Calculated properties

| Crystal | Symmetry | System | Method | Result | experiment |
|---|---|---|---|---|---|
| niobium vanadium oxide (NbVO5) | P4/n, tetragonal | temperature: 300 | hybrid DFT (HSE06) | lattice thermal conductivity in its best direction at 300 K by the Boltzmann equation in HSE06 6.51 W/(m K); mean lattice thermal conductivity with one isotope of each element at 300 K by the Boltzmann equation in HSE06 5.24 W/(m K); share of the heat-carrying phonons' scattering that is by four-phonon collisions at 300 K by the Boltzmann equation in HSE06 13.7 %; free path beyond which half of the heat is carried at 300 K by the Boltzmann equation in HSE06 20.5 nm; lattice thermal conductivity along a at 300 K by the Boltzmann equation in HSE06 6.51 W/(m K); lattice thermal conductivity along b at 300 K by the Boltzmann equation in HSE06 6.51 W/(m K) | - |
| calcium gallium oxide (Ca3Ga2O6) | I4/mmm, tetragonal | - | the Bethe-Salpeter equation (on r²SCAN's bands) | binding energy of the lowest singlet exciton by the Bethe-Salpeter equation 0.452 eV; best-polarised oscillator strength of the first bright exciton 1.8 per nm³; total oscillator strength of the first bright exciton 1.17 per nm³; separation of the lowest singlet from the first that isn't dark 0.000 meV; height of the first bright exciton above the lowest singlet 0.000 meV | - |
| magnesium zinc sulfide (Mg3ZnS4) | P-43m, cubic | - | phonons at Γ and the response to a field (r²SCAN) | static permittivity, as AMSET was given it 6.8; polar phonon's effective energy 49 meV | - |
| calcium cadmium zinc selenide (CaCd2ZnSe4) | I-4, tetragonal | - | r²SCAN+rVV10 | lattice thermal conductivity in its best direction at 300 K by the Boltzmann equation in r2SCAN 2.11 W/(m K) | - |
| lithium cadmium iodide (Li2CdI4) | Pnma, orthorhombic | - | r²SCAN+rVV10 | magnetic moment 0.00 μB/atom | - |
| Mo2SiO8 | P2/c, monoclinic | - | hybrid DFT (HSE06) | lattice thermal conductivity along a at 300 K by the Boltzmann equation in HSE06 8.24 W/(m K); lattice thermal conductivity along b at 300 K by the Boltzmann equation in HSE06 7.11 W/(m K); lattice thermal conductivity along c at 300 K by the Boltzmann equation in HSE06 10.87 W/(m K); free path beyond which half of the heat is carried at 300 K by the Boltzmann equation in HSE06 50.0 nm; mean lattice thermal conductivity with one isotope of each element at 300 K by the Boltzmann equation in HSE06 8.48 W/(m K); share of the heat-carrying phonons' scattering that is by four-phonon collisions at 300 K by the Boltzmann equation in HSE06 3.2 % | - |
| manganese titanium selenide (MnTi3Se6) | R-3, rhombohedral | (2-1-13) slab | DFT (r2SCAN) | work function 4.95 eV | - |
| magnesium orthogermanate (Mg2GeO4) | Cmc21, orthorhombic | gap: HSE06, wavelength: 420, thickness: 500 | an independent-particle absorption spectrum (r²SCAN, shifted to HSE06's gap) | calculated height of the onset of absorption above the band gap 0.19 eV; refractive index at 420 nm 1.82; birefringence at 420 nm 0.023 | Mg2GeO4 (spinel, Fd-3m): refractive index 1.768 (at 589 nm) |
| TiSn9O20 | C2/m | - | r²SCAN, harmonic | top of the phonon spectrum by r2SCAN 774 cm⁻¹; lowest phonon among the waves that double the cell (negative if imaginary) by r2SCAN 60 cm⁻¹; ratio of the lowest phonon gap's upper edge to its lower (1 if there is no gap) by r2SCAN 1.06; harmonic heat capacity per volume at 298 K by r2SCAN 2.567 MJ/(m³·K) | - |
| potassium titanium oxide (K2Ti12O25) | P1, triclinic | (001) slab | DFT (r2SCAN) | surface energy 0.67 J/m2 | - |
| ZnCu2GeTe2S2 | C2, monoclinic | (10-1) slab | r²SCAN+rVV10 | surface energy 0.56 J/m2 | - |
| ABW-type AlRbSiO4 | - | - | a fit to the RPA's screening (on r²SCAN's bands) | inverse range of the screening 1.36 Å⁻¹ | - |
| MgIn2S4 | Fd-3m | - | phonons at Γ and the response to a field (r²SCAN+rVV10) | static permittivity, as AMSET was given it 11.2; polar phonon's effective energy 41 meV | - |
| ZnLi2SiTe4 | I-4, tetragonal | - | r²SCAN+rVV10 | magnetic moment 0.00 μB/atom | - |
| indium aluminum phosphide (In7AlP8) | F-43m, cubic | - | an independent-particle absorption spectrum (r²SCAN+rVV10, shifted to HSE06's gap) | calculated height of the onset of absorption above the band gap 0.03 eV | - |
| lanthanum bismuth telluride (La2BiTe) | R-3m, rhombohedral | - | r²SCAN+rVV10 | least plasma energy over polarisations 3.68 eV; ratio of the second-greatest to the greatest of the three principal plasma energies 0.93; share of sunlight that a flat surface absorbs 62 %; transmittance of daylight through a film 10 nm thick 48 %; plasmonic quality −ε1/ε2 at 1064 nm 0.00; reflectance at 1064 nm 15 % | - |